{"compound": "α-cristobalite SiO2(101) with 4.9 single silanols per nm²", "system": "band of the O-H stretch of weakly hydrogen-bonded OH bonded to Si (the higher in wavenumber of 2 such; 3 modes per cell) at the reacting site before the step O-H* + MoOCl4 → O-MoOCl3* + HCl, 1.6 nm² cell", "method": "rev-vdW-DF2", "remark": "not checked against measurements", "I_IR per cell (E ⊥ surface) [km/mol]": 6.7}
{"compound": "amorphous Si3N4 surface terminated with 4.3 NH2 and 4.3 NH groups per nm²", "system": "band of the Si-N stretch of NH2 bonded to Si (mixed with the motion of the slab's own bonds; the higher in wavenumber of 2 such; 2 modes per cell) at the reacting site after the step N-H* + SiMe3(NMe2) → N-SiMe3* + HNMe2, 1.2 nm² surface cell", "method": "GGA-PBEsol", "remark": "not checked against measurements; one small patch, and a learned potential made the glass; the product may have lower forms", "I_IR per cell (E ⊥ surface) [km/mol]": 5.9}
{"compound": "bare silicon (001) surface with a 2×1 reconstruction", "system": "band of the symmetric Si-Cl stretch of Cl bonded to Si (one mode per cell) at the reacting site after the step SiH2Cl2(g) → SiHCl2* + H* (at the two atoms of one dimer (bare Si and bare C)), 2.4 nm² surface cell", "method": "GGA-PBEsol", "remark": "not checked against measurements; the product may have lower forms", "I_IR per cell (E ⊥ surface) [km/mol]": 14}